DFT results

We ran optB88-vdW//rev-vdW-DF2 on the reaction Ti(N(CH3)2)2Cl2* → Ti(CH3NCH2)(N(CH3)2)Cl2* + H* on Al-terminated Al3Ti(110) precovered with 2.9 N(CH3)2 per nm² (surface cell area 1.4 nm²) (remark: the same calculation in rev-vdW-DF2 missed its lab check on clean surfaces' barriers; the layer rearranges into a higher form than its reference, and a lower one may exist; the program warned about an electronic state) and found that its activation barrier from the adsorbed reactant is 1.30 eV.
We ran PBEsol at r2SCAN's lattice on V(Si)–F(i) in 4H-SiC (polytype 4H, total charge Q = -3, local symmetry Cs) and found that its bond length F-C (at the defect) is 1.408 Å.